the (101̄0) Ti₃TaIn₂ surface [No. 164] (12.1-Å-thick slab) was studied in HSE, where its DOS near EF (about ±0.2 eV) equals 0.649 states/eV per atom.
the (001) InSnSe₃ surface [No. 2] (14.4-Å-thick slab) was studied in optPBE-vdW, where its DOS near EF (about ±0.2 eV) equals 0.292 states/eV per atom.
Within HISS, the (101) surface of Pt4AgCu5 [P4/mmm] (8.1 Å film) is found to have a DOS near EF (about ±0.2 eV) of 0.291 states/eV per atom.
A film, in (100) orientation, of LaAuGaAl₂ (t_film ≈ 9 Å, surface ∥ parent {100}_tet, In replacing the outermost Al) was studied in HSE12s, where its DOS near EF (about ±0.2 eV) equals 0.423 states/eV per atom.
Within r2SCAN+SOC, the (100) Pt₄Cu₃ surface [No. 139] (4.1-Å-thick slab) is found to have a DOS near EF (about ±0.2 eV) of 1.058 states/eV per atom.
Within GGA-PBEsol, the (110) BaPtZn₃ surface [No. 36] (8.1-Å-thick slab) (remark: doubtful) is found to have a DOS near EF (about ±0.2 eV) of 0.372 states/eV per atom.
Within AM05, the (110) AuAg₄Sn surface [No. 38] (7.7-Å-thick slab) (remark: doubtful: the cells may differ in a second way, such as a distortion that only some of them made, so their differences needn't come from the stated change) is found to have a DOS near EF (about ±0.2 eV) of 0.335 states/eV per atom.
the (101̄1) IrPt₂Sn₄ surface [No. 166] (10.9-Å-thick slab) was studied in rev-vdW-DF2, where its DOS near EF (about ±0.2 eV) equals 0.474 states/eV per atom.
Within OFR2, the (110) ScZrZn₂ surface [No. 225] (7.0-Å-thick slab) is found to have a DOS near EF (about ±0.2 eV) of 1.025 states/eV per atom.
Within r2SCAN+D3(BJ), PtNb₂S₆ [No. 12] is found to have a DOS near EF (about ±0.2 eV) of 0.134 states/eV per atom.
A film, in (101) orientation, of LaYAu₄ (thickness ≈ 10 Å, Ag substituted for the outermost Au) was studied in r²SCAN, where its DOS near EF (about ±0.2 eV) equals 0.530 states/eV per atom.
A (111) film of YbIn3 (about 8 Å thick, with Sn for the outermost In) was studied in HSE (remark: doubtful), where its DOS near EF (about ±0.2 eV) equals 0.129 states/eV per atom.
YFe₂BSi [No. 107] was studied in LDA, where its DOS near EF (about ±0.2 eV) equals 0.869 states/eV per atom, its spin polarization near EF equals -43.24 % and its maximum site-projected spin moment equals 1.543 μ_B.
Within r²SCAN, the (010) surface of GaAlAsSb [Cm] (5.3 Å film) is found to have a DOS near EF (about ±0.2 eV) of 0.289 states/eV per atom.
The (100) surface of MgZr3N4 [I4/mmm] (6.8 Å film) was studied in r²SCAN, where its DOS near EF (about ±0.2 eV) equals 0.160 states/eV per atom.
the (0001) Pt₃Te₈ surface [No. 148] (7.2-Å-thick slab) was studied in rVV10, where its DOS near EF (about ±0.2 eV) equals 0.436 states/eV per atom.
Within rev-vdW-DF2, V₄Al₅ [No. 139] is found to have a DOS near EF (about ±0.2 eV) of 0.660 states/eV per atom.
Within r²SCAN, the (100) Ca₂Ag surface [No. 140] (14.8-Å-thick slab) is found to have a DOS near EF (about ±0.2 eV) of 0.785 states/eV per atom.
CoTi₂Ge₂ [No. 127] was studied in LDA, where its DOS near EF (about ±0.2 eV) equals 0.590 states/eV per atom.
The (001) surface of LaPd4Sn2 [P42/mnm] (8.5 Å film) was studied in GGA-PBEsol, where its DOS near EF (about ±0.2 eV) equals 0.675 states/eV per atom.
The (001) surface of Ir5Rh4 [Immm] (11.4 Å film) was studied in r²SCAN, where its DOS near EF (about ±0.2 eV) equals 1.142 states/eV per atom.
Within r²SCAN, the (111) CuSn₂ surface [No. 225] (11.1-Å-thick slab) (remark: doubtful) is found to have a DOS near EF (about ±0.2 eV) of 0.485 states/eV per atom.
Within GGA-PBEsol, the (110) Sr₃YZn₄ surface [No. 123] (10.6-Å-thick slab) is found to have a DOS near EF (about ±0.2 eV) of 0.879 states/eV per atom.
The (100) surface of PdAu2Zn6 [C2/m] (12.5 Å film) was studied in GGA-PBEsol, where its DOS near EF (about ±0.2 eV) equals 0.331 states/eV per atom.